Simulation summary

| Compound | Symmetry | Case | Method | Remark | Result |
|---|---|---|---|---|---|
| RbNa2TmF6 | R3 | Ho on Na's site, site 3a at 0 0 0.22 | r2SCAN with HSE06 band edges | - | unpaired electron count excluding 4f shells at charge +1 1 |
| Al6NaRb2F21 | C2, #5 | Nd incorporated on the Na sublattice | r2SCAN with HSE06 band edges | further charges may be stable; By its imaginary polar vibration the perfect crystal would distort at 0 K, and these numbers are for the undistorted form | unpaired electron count excluding 4f shells at charge 0 2 |